orthorhombic HfO$_2$ [Pca2$_1$], substitutional Ti on the Hf site (TiHf), charge-state-specific ground-state geometry
functional: DD-r2SCAN
remark: the supercell may bias an open shell's anisotropy; not checked against measurements
dE_f/dε_∥ ((001) biaxial strain, tension positive, charge state -2, E$_F$ = E$_{VBM}$): -65 meV/%
rate of change of formation energy with axial tensile strain, stress applied along [100] only, charge -2, electron chemical potential at the valence band maximum: 27 meV/%

InGaZnO4 [P2/m], F on O's site next to interstitial F, with its cations ordered, in its lowest form at each charge
functional: DD-r2SCAN
remark: the supercell may bias an open shell's anisotropy; not checked against measurements
dE_f/dε_∥ ((001) biaxial strain, tension positive, charge state +1, E$_F$ = E$_{VBM}$): -160 meV/%
rate of change of formation energy with axial tensile strain, stress applied along [100] only, charge +1, electron chemical potential at the valence band maximum: -39 meV/%

α-quartz SiO2 [P3221], Hg on Si's site, in its lowest form at each charge
functional: HSE06
remark: the supercell may bias an open shell's anisotropy; not checked against measurements
dE_f/dε_∥ ((001) biaxial strain, tension positive, charge state -1, E$_F$ = E$_{VBM}$): -108 meV/%
rate of change of the formation energy with uniaxial-stress tensile strain along [100], q = -1, Fermi energy at the valence band edge, lowest value over orientations: -65 meV/%
strain coefficient of the formation energy (tension positive) for uniaxial loading along [100] with free lateral relaxation, most positive over orientations, charge -1, Fermi level at E$_V$: -25 meV/%

α-Al$_2$O$_3$, substitutional As on the Al site (AsAl), charge-state-specific ground-state geometry
functional: HSE06
remark: the supercell may bias an open shell's anisotropy; not checked against measurements
dE_f/dε_∥ ((001) biaxial strain, tension positive, charge state -1, E$_F$ = E$_{VBM}$): -485 meV/%
rate of change of formation energy with axial tensile strain, stress applied along [100] only, charge -1, electron chemical potential at the valence band maximum: -170 meV/%

MgO, vacancy–N complex (VMg–NO), charge-state-specific ground-state geometry
functional: HSE06
remark: the supercell may bias an open shell's anisotropy; not checked against measurements
(dE_f/dε_∥)_min over orientations, (001) biaxial strain, tension positive, q = -2, E$_F$ = E$_{VBM}$: -129 meV/%
(dE_f/dε_∥)_max over orientations, (001) biaxial strain, tension positive, q = -2, E$_F$ = E$_{VBM}$: -93 meV/%
rate of change of the formation energy with uniaxial-stress tensile strain along [110], q = -2, Fermi energy at the valence band edge, lowest value over orientations: -61 meV/%
strain coefficient of the formation energy (tension positive) for uniaxial loading along [110] with free lateral relaxation, most positive over orientations, charge -2, Fermi level at E$_V$: -44 meV/%

bixbyite In2O3 [Ia-3], interstitial N, in its lowest form at each charge
functional: HSE06
remark: the supercell may bias an open shell's anisotropy; not checked against measurements
(dE_f/dε_∥)_min over orientations, (001) biaxial strain, tension positive, q = +2, E$_F$ = E$_{VBM}$: -234 meV/%
(dE_f/dε_∥)_max over orientations, (001) biaxial strain, tension positive, q = +2, E$_F$ = E$_{VBM}$: -44 meV/%
rate of change of the formation energy with uniaxial-stress tensile strain along [110], q = +2, Fermi energy at the valence band edge, lowest value over orientations: -88 meV/%
strain coefficient of the formation energy (tension positive) for uniaxial loading along [110] with free lateral relaxation, most positive over orientations, charge +2, Fermi level at E$_V$: 13 meV/%

β-Si$_3$N$_4$, Si self-interstitial ($\mathrm{Si_{i}}$), charge-state-specific ground-state geometry
functional: HSE06
remark: the supercell may bias an open shell's anisotropy; not checked against measurements
dE_f/dε_∥ ((001) biaxial strain, tension positive, charge state +1, E$_F$ = E$_{VBM}$): -197 meV/%
rate of change of formation energy with axial tensile strain, stress applied along [100] only, charge +1, electron chemical potential at the valence band maximum: -57 meV/%

beta-Ga$_2$O$_3$ [C2/m], Mg–C complex (MgGa–CO), charge-state-specific ground-state geometry
functional: DD-r2SCAN
remark: the supercell may bias an open shell's anisotropy; not checked against measurements
rate of change of formation energy with (001) in-plane biaxial tensile strain at charge 0: -62 meV/%
slope of defect formation energy vs. axial tensile strain, uniaxial stress in the [100] direction, q = 0: 29 meV/%

monoclinic HfZrO$_4$ [Pc], substitutional Ta on the Hf site (TaHf), atomically ordered alloy, global-minimum geometry for each charge state q
functional: DD-r2SCAN
remark: the supercell may bias an open shell's anisotropy; not checked against measurements
rate of change of formation energy with (001) in-plane biaxial tensile strain at charge 0: 39 meV/%
slope of defect formation energy vs. axial tensile strain, uniaxial stress in the [100] direction, q = 0: 17 meV/%